compound; symmetry; system; method; remark; result
MgAu6Sb (magnesium gold antimonide); P4/mmm, tetragonal; pair: Au Sb; PET-MAD, in a cluster expansion on structures that the potential relaxed and DFT didn't; -; "order–disorder transition temperature from an MLIP-based cluster expansion 871 K; temperature for complete loss of chemical long-range order from an MLIP cluster expansion (CE) 3408 K; antisite concentration at 1000 K from a cluster expansion fitted to a machine-learned potential 43.3 %; ordering energy from an MLIP-based cluster expansion 29 meV per atom"
Ta3Os intermetallic; Pm-3n, cubic; pair: Os Ta; PET-MAD, in a cluster expansion on structures that the potential relaxed and DFT didn't; or higher; "order–disorder transition temperature from an MLIP-based cluster expansion 4000 K; temperature for complete loss of chemical long-range order from an MLIP cluster expansion (CE) 4000 K"
Ti6PdSb2 (titanium palladium antimonide); P-62m, hexagonal; pair: Pd Sb; PET-MAD, in a cluster expansion on structures that the potential relaxed and DFT didn't; -; "order–disorder transition temperature from an MLIP-based cluster expansion 2338 K; antisite concentration at 1000 K from a cluster expansion fitted to a machine-learned potential 5.0 %; ordering energy from an MLIP-based cluster expansion 45 meV per atom"
LiFePd2 intermetallic; Fm-3m, cubic; pair: Fe Li; PET-OMATPES, in a cluster expansion on structures that the potential relaxed and DFT didn't; -; "order–disorder transition temperature from an MLIP-based cluster expansion 330 K; temperature for complete loss of chemical long-range order from an MLIP cluster expansion (CE) 336 K; antisite concentration at 1000 K from a cluster expansion fitted to a machine-learned potential 50 %; ordering energy from an MLIP-based cluster expansion 13 meV per atom"